{"formula": "BaCoTaO5", "sg": "C2/c", "case": "(110) surface, 10.6 Å film", "xc": "MACE-MPA-0 (machine-learned potential)", "surface formation energy [J/m²]": 0.68}
{"formula": "(1 1 0)-oriented Co4RuZr5 surface", "sg": "P4/mmm", "case": "film thickness 4.5 Å", "xc": "DFT-PBEsol", "surface formation energy [J/m²]": 1.69}
{"formula": "(1 1 0)-oriented Ga4Au2Sr3 surface", "sg": "C2/m", "case": "film thickness 8.3 Å", "xc": "DFT-r2SCAN", "surface formation energy [J/m²]": 0.85}
{"formula": "(0 1 0)-oriented AlMnB surface", "sg": "C2/m", "case": "film thickness 8.7 Å", "xc": "PET-OMat-S (machine-learned potential)", "surface formation energy [J/m²]": 2.11}
{"formula": "(11-20)-oriented SrHOCl surface", "sg": "P63mc", "case": "film thickness 10.3 Å", "xc": "r2SCAN+D4", "remark": "doubtful: it includes the strain energy of another functional's geometry", "surface formation energy [J/m²]": 0.55}
{"formula": "VNi", "sg": "P4/mmm", "case": "(110) surface, 10.6 Å film", "xc": "PET-OMat-S (machine-learned potential)", "surface formation energy [J/m²]": 2.69}
{"formula": "(1 1 0)-oriented Sn3CdSe4 surface", "sg": "P4/mmm", "case": "film thickness 11.8 Å", "xc": "DFT-HSE06", "remark": "doubtful: it includes the strain energy of another functional's geometry", "surface formation energy [J/m²]": 0.07}
{"formula": "(1 1 0)-oriented NiLaCa2 surface", "sg": "P4mm", "case": "film thickness 7.5 Å", "xc": "DFT-r2SCAN", "surface formation energy [J/m²]": 0.64}
{"formula": "(1 1 0)-oriented La2O surface", "sg": "P4/mmm", "case": "film thickness 7.7 Å", "xc": "MACE-MPA-0 (machine-learned potential)", "surface formation energy [J/m²]": 0.77}
{"formula": "(1 0 0)-oriented ordered ZrIn0.5Al0.5 surface", "sg": "I-4m2", "case": "film thickness 10.4 Å", "xc": "HSE12s", "remark": "doubtful: it includes the strain energy of another functional's geometry", "surface formation energy [J/m²]": 1.75}
{"formula": "(11-20)-oriented ZnCr2C surface", "sg": "R-3m", "case": "film thickness 8.4 Å", "xc": "DFT-r2SCAN", "surface formation energy [J/m²]": 1.74}
{"formula": "(0 0 1)-oriented VTi3C3 surface", "sg": "Cmcm", "case": "film thickness 4.3 Å", "xc": "DFT-r2SCAN", "surface formation energy [J/m²]": 1.85}
{"formula": "GaNbO4", "sg": "P2/c", "case": "(001) surface, 12.4 Å film", "xc": "DFT-r2SCAN", "surface formation energy [J/m²]": 1.44}
{"formula": "(0 0 1)-oriented MoTi2Ge6 surface", "sg": "C222", "case": "film thickness 6.7 Å", "xc": "DFT (LDA)", "surface formation energy [J/m²]": 1.88}
{"formula": "(1 1 0)-oriented Ga2PBi surface", "sg": "I-42d", "case": "film thickness 4.2 Å", "xc": "DFT-PBEsol", "surface formation energy [J/m²]": 0.46}
{"formula": "Pb2SeTe", "sg": "P4/nmm", "case": "(101) surface, 8.4 Å film", "xc": "vdW-DF-cx", "surface formation energy [J/m²]": 0.50}
{"formula": "(1 1 0)-oriented cesium hexafluorotitanate surface", "sg": "Fm-3m", "case": "film thickness 9.5 Å", "xc": "DFT-PBEsol", "surface formation energy [J/m²]": 0.13}
{"formula": "(1 0 0)-oriented Pt3LaSb surface", "sg": "I4mm", "case": "film thickness 12.5 Å", "xc": "DFT-HSE06", "remark": "doubtful: it includes the strain energy of another functional's geometry", "surface formation energy [J/m²]": 1.04}
{"formula": "(0 1 0)-oriented Mo3Nb2Ta surface", "sg": "Amm2", "case": "film thickness 9.6 Å", "xc": "HSE12s", "remark": "doubtful: it includes the strain energy of another functional's geometry", "surface formation energy [J/m²]": 3.35}
{"formula": "(0 0 1)-oriented La2Mg surface", "sg": "Cmcm", "case": "film thickness 11.4 Å", "xc": "r2SCAN+SOC", "remark": "doubtful: it includes the strain energy of another functional's geometry", "surface formation energy [J/m²]": 0.79}
{"formula": "(10-10)-oriented AuPd2RhSc4 surface", "sg": "R-3m", "case": "film thickness 4.0 Å", "xc": "DFT-HSE06", "remark": "doubtful: it includes the strain energy of another functional's geometry", "surface formation energy [J/m²]": 1.45}
{"formula": "(1 0 0)-oriented ordered Hg0.5Zn0.5S surface", "sg": "Pmn21", "case": "film thickness 9.8 Å", "xc": "DFT-HSE06", "surface formation energy [J/m²]": 0.29}
{"formula": "(0 0 1)-oriented FeMnB3 surface", "sg": "Cmcm", "case": "film thickness 5.9 Å", "xc": "r2SCAN+rVV10", "remark": "doubtful: it includes the strain energy of another functional's geometry", "surface formation energy [J/m²]": 2.92}
{"formula": "(0 1 0)-oriented barium calcium tungstate surface", "sg": "C2/m", "case": "film thickness 11.8 Å", "xc": "DFT-PBEsol", "surface formation energy [J/m²]": 0.97}
{"formula": "(10-10)-oriented ordered Ta0.5Nb0.5N surface", "sg": "P-62m", "case": "film thickness 14.6 Å", "xc": "r2SCAN+SOC", "remark": "doubtful: it includes the strain energy of another functional's geometry", "surface formation energy [J/m²]": 3.32}
{"formula": "(1 1 0)-oriented In2AgSbTe2 surface", "sg": "Cmc21", "case": "film thickness 13.7 Å", "xc": "DFT-HSE06", "surface formation energy [J/m²]": 0.20}
{"formula": "(11-20)-oriented CuY2As2 surface", "sg": "P63/mmc", "case": "film thickness 4.1 Å", "xc": "SOGGA", "remark": "doubtful: it includes the strain energy of another functional's geometry", "surface formation energy [J/m²]": 1.36}
{"formula": "(11-20)-oriented ZrScPSe surface", "sg": "R3m", "case": "film thickness 9.2 Å", "xc": "DFT-r2SCAN", "surface formation energy [J/m²]": 1.40}
{"formula": "BiTaO4", "sg": "Cm", "case": "(010) surface, 7.9 Å film", "xc": "DFT-PBEsol", "surface formation energy [J/m²]": 0.53}
{"formula": "(0 1 0)-oriented Zn2SnMgO4 surface", "sg": "Cm", "case": "film thickness 8.4 Å", "xc": "SG4", "remark": "doubtful: it includes the strain energy of another functional's geometry", "surface formation energy [J/m²]": 0.53}
{"formula": "(0 1 0)-oriented Zn2MgO3 surface", "sg": "Cc", "case": "film thickness 14.5 Å", "xc": "DFT-HSE06", "surface formation energy [J/m²]": 1.21}
{"formula": "(0 1 0)-oriented Ni3Pt2Co surface", "sg": "Cm", "case": "film thickness 5.3 Å", "xc": "MACE-MPA-0 (machine-learned potential)", "remark": "doubtful: the cells may differ in a second way, such as a distortion that only some of them made, so their differences needn't come from the stated change", "surface formation energy [J/m²]": 2.04}